When C10H8BrN3O2 [P21/m] is calculated with B1WC, the computed smallest direct gap is 3.449 eV.
We ran rVV10 on YPdAl5 [P4/mmm] (+1% uniaxial strain along [100]) and found that its volume is 19 Å³ per atom.
When RuIr4Ni [Amm2] (on the lattice of RuCo4Ni) is calculated with GGA-PBEsol, the density of states within about 0.2 eV of the Fermi level is 0.963 states/eV per atom.
When Pb2MgSbAs [Cmc21] is calculated with GGA-PBEsol, the volume is 28 Å³ per atom.
We ran GGA-PBEsol on Ti2Fe2RhPtAl2 [P-4m2] (remark: doubtful) and found that its formation energy is -0.8 eV per atom.
When MgTiBr6 [R-3] is calculated with GGA-PBEsol, the lowest optical phonon at the zone centre (negative if imaginary) is 60.51 cm⁻¹.
We ran PET-OMat-S (machine-learned potential) on NiPdAu2In [P3m1] and found that its elastic constant C44 is 27.63 GPa, its highest zone-centre vibration of the computed cell is 209.1 cm⁻¹, its Poisson's ratio (Hill average) is 0.413, its longitudinal speed of sound in a polycrystal is 3.454 km/s, its transverse speed of sound in a polycrystal is 1.330 km/s and its elastic Debye temperature is 170.6 K.
When Sm2ZnSi [P4/mmm] is calculated with SevenNet-0 (machine-learned potential) (remark: without LO-TO splitting), the highest zone-center phonon is 180 cm⁻¹.
When PbGe2SSe2 [Imm2] (at 6 GPa) is calculated with r²SCAN, the reflectance at 589 nm is 57.14 %, the extinction coefficient at 589 nm is 3.087, the refractive index at 193 nm is 0.991 and the extinction coefficient at 193 nm is 1.862.
When RbKNaAuF6 [F-43m] is calculated with SevenNet-0 (machine-learned potential), the volume is 17 Å³ per atom.
We ran HSE06+D3 on CSe2 (carbon diselenide) [Pa-3] (at 0.5 GPa) and found that its volume is 31 Å³ per atom.
When Cu6Pd2BiSb [P-6m2] is calculated with GGA-PBEsol, the reflectance at 589 nm is 62.72 %, the refractive index at 589 nm is 2.502, the extinction coefficient at 589 nm is 3.818, the refractive index at 193 nm is 1.227 and the extinction coefficient at 193 nm is 1.825.
We ran HSE on C5H12Cl2N2Pd [P212121] (remark: doubtful) and found that its hole mass (harmonic mean over directions) is 4.140 m_e.
We ran LAK on Fe3NiSi4 [R3] (at 7.5 GPa) and found that its magnetic moment is 0.3 μB per atom.
We ran OFR2 on Sc2W2BC2 [P1] and found that its density of states within about 0.4 eV of the Fermi level is 0.427 states/eV per atom.
When Fe3N2 [I4/mmm] (no spin) is calculated with GGA-PBEsol, the density of states within about 0.4 eV of the Fermi level is 1.551 states/eV per atom and the energy relative to the ferromagnetic start is 175.1 meV per Fe atom.
We ran r²SCAN on TaPCl [Cm] (-2% biaxial strain in the (001) plane) and found that its density of states within about 0.2 eV of the Fermi level is 0.328 states/eV per atom.
When Ir3PtNi2 [P3m1] is calculated with PBEsol+DMFT, the largest lasting moment of a d shell in the paramagnet is 0.414 μB, the largest instantaneous moment of a d shell is 1.064 μB and the mass enhancement of the quasiparticles is 1.480.
When C7H5P [Pc] (-0.5% uniaxial strain along [010]) is calculated with r²SCAN+D3(BJ) (remark: doubtful), the hole mass (harmonic mean over directions) is 2.693 m_e.
When Ti2VSSe5 [P3m1] (+3% shear strain between [11-20] and [1-100]) is calculated with r²SCAN+D3(BJ), the density of states within about 0.2 eV of the Fermi level is 0.296 states/eV per atom, the spin polarisation near the Fermi level is 36.91 % and the largest spin moment on one atom is 1.376 μB.
We ran MACE-MPA-0 (machine-learned potential) on Ni2RuAl4 [R3m] and found that its volume is 14 Å³ per atom.
We ran r²SCAN+rVV10 on Ga2Se3 (gallium sesquiselenide) [Pnma] and found that its density is 4.837 g/cm³, its mean distance to the nearest neighbour is 2.398 Å, its lattice constant a is 13.69 Å, its lattice constant b is 3.689 Å, its lattice constant c is 10.23 Å and its mean distance from the Ga site to its first shell of neighbours is 2.495 Å.
When C12H28NiP2Se4 [P21/c] (at 3 GPa) is calculated with HSE, the computed smallest direct gap is 3.031 eV.
When a two-dimensional crystal of ordered GaTe0.25Se0.25S0.5 (ε_xx = +1.5%, other strain components zero, x ∥ shortest lattice vector) is calculated with MS2, the hole mass (harmonic mean over directions) is 0.236 m_e.